First-principles data

At the r2SCAN level, an O atom (bonded to 2 In and 1 Ga; to 2 In, 1 Ga and 1 Zn without the defect; 2.52 Å from the defect) at an O vacancy holding one H (charge -1; as H on metal; the missing O was bonded to 2 Ga and 1 Zn; nearest metals In at 2.0 Å, In at 2.1 Å, In at 2.4 Å, Ga at 2.8 Å and Ga at 3.5 Å) in glassy InGaZnO4 (remark: not checked against measurements; a learned potential made the glass; it may ionize in a larger cell; metals trap two of the electrons, and in HSE06 such forms are almost never as stable as charge +1; without the cell's charged background, about 0.2 eV higher per unit of positive charge; with the core hole its sign may differ) shows an initial-state O 1s binding-energy shift (relative to its element's mean in the defect-free film) of -0.35 eV and an initial-state O 1s binding-energy shift (relative to the same atom without the defect) of -0.88 eV.